Computed values

crystal  space group  method  result
Rb3Ge2Cl7  I4/mmm  r2SCAN+rVV10  m_e* (DOS) 0.96 m₀; conduction band effective density of states N_c at 300 K 2.4e+19 per cm³; energy distance from the lowest conduction band to the next 0.00 eV; effective mass (holes) 0.17 m₀; DOS effective mass m*_DOS (holes) 0.50 m₀; N_V (300 K) 9e+18 per cm³
GdOF (gadolinium oxyfluoride)  R-3m, #166  DFT-r2SCAN  m_e* (DOS) 15 m₀; conduction band effective density of states N_c at 300 K 1.4e+21 per cm³; gap to the next-higher conduction band in the same spin channel 0.15 eV; effective mass (holes) 3.2 m₀; DOS effective mass m*_DOS (holes) 9.0 m₀; N_V (300 K) 6.8e+20 per cm³
CrF5 (chromium pentafluoride)  P21, #4  r2SCAN+U+rVV10  m_e* (DOS) 16 m₀; conduction band effective density of states N_c at 300 K 1.6e+21 per cm³; gap to the next-higher conduction band in the same spin channel 0.00 eV; effective mass (holes) 15 m₀; DOS effective mass m*_DOS (holes) 15 m₀; N_V (300 K) 1.5e+21 per cm³
Ag2GeRaS4  I-42m, #121  DFT-r2SCAN  m_e* (DOS) 0.23 m₀; conduction band effective density of states N_c at 300 K 2.7e+18 per cm³; energy distance from the lowest conduction band to the next 2.20 eV; effective mass (holes) 0.65 m₀; DOS effective mass m*_DOS (holes) 0.64 m₀; N_V (300 K) 1.3e+19 per cm³